First-principles data

## intermetallic LiMg2In2 in Cmcm, wavelength: 300, thickness: 10
PBEsol results
CIE 1976 colour parameter b*: -1
chroma in the L*a*b* color space: 1
α_sol (flat surface): 18 %
visible light transmittance of a film 10 nm thick: 17 %
width of the energy window where the principal components of Re ε differ in sign: 0.00 eV
reflectivity difference ΔR between polarisations at λ = 300 nm: 3 points